Computed values

Zr2FeZn [P4/mmm] was studied in r²SCAN, where its shortest Zr–Fe distance equals 2.79 angstrom and its shortest Zr–Zn distance equals 2.89 angstrom.

Within r²SCAN, Ga₄Ti₃Zr₂ [P2₁/c, #14] is found to have a Ga–Ga nearest-neighbor distance of 2.51 angstrom, a shortest Ti–Ga distance of 2.57 angstrom and a shortest Zr–Ga distance of 2.77 angstrom.

Within r2SCAN+rVV10, CsSr2YBr8 [P2/m] is found to have a shortest Y–Br distance of 2.77 angstrom, a shortest Sr–Br distance of 3.00 angstrom and a shortest Cs–Br distance of 3.38 angstrom.

Within r²SCAN, Sc₇Sb₂Te₂ [Imm2, #44] is found to have a shortest Sc–Sb distance of 2.84 angstrom and a shortest Sc–Te distance of 2.85 angstrom.

Bi₃YBa₄O₁₂ [Im3̄m, #229] was studied in r²SCAN, where its shortest Bi–O distance equals 2.13 angstrom, its shortest Y–O distance equals 2.21 angstrom and its shortest Ba–O distance equals 3.07 angstrom.

Within r²SCAN, MgPa2O6 [Pnnm] is found to have a shortest Mg–O distance of 2.06 angstrom and a shortest Pa–O distance of 2.16 angstrom.

Within r2SCAN+rVV10, Sr₃GeI₈ [C222, #21] is found to have a shortest Ge–I distance of 3.02 angstrom and a shortest Sr–I distance of 3.21 angstrom.

Ca2Rh2In3 [C2/m] was studied in r²SCAN, where its shortest Rh–In distance equals 2.67 angstrom and its shortest Ca–Rh distance equals 2.93 angstrom.

BiNi₂Te [Pbcm, #57] was studied in r²SCAN, where its shortest Ni–Te distance equals 2.59 angstrom and its shortest Ni–Bi distance equals 2.73 angstrom.

TcSrPH [P4/nmm, #129] was studied in r²SCAN, where its shortest Tc–P distance equals 2.39 angstrom and its shortest Sr–H distance equals 2.43 angstrom.

Cu₃Pd₄Cr [P4/mmm, #123] was studied in r²SCAN, where its shortest Pd–Cu distance equals 2.59 angstrom and its shortest Cr–Pd distance equals 2.62 angstrom.

Hf3FeN [Cmcm] was studied in r²SCAN, where its shortest Hf–N distance equals 2.25 angstrom and its shortest Hf–Fe distance equals 2.60 angstrom.

Zn₄Sr₂Ba [Immm, #71] was studied in r²SCAN, where its Zn–Zn nearest-neighbor distance equals 2.66 angstrom, its shortest Sr–Zn distance equals 3.29 angstrom and its shortest Ba–Zn distance equals 3.51 angstrom.

V₃NpCs₂F₁₂ [R3̄m, #166] was studied in r2SCAN+U, where its shortest V–F distance equals 2.01 angstrom, its shortest Np–F distance equals 2.38 angstrom and its shortest Cs–F distance equals 2.92 angstrom.

Cr₃GaMn₂O₈ [R3̄m, #166] was studied in r2SCAN+U, where its shortest Ga–O distance equals 1.99 angstrom, its shortest Cr–O distance equals 2.00 angstrom and its shortest Mn–O distance equals 2.04 angstrom.

Within r²SCAN, YWN3 [Pmc21] is found to have a shortest W–N distance of 1.80 angstrom and a shortest Y–N distance of 2.31 angstrom.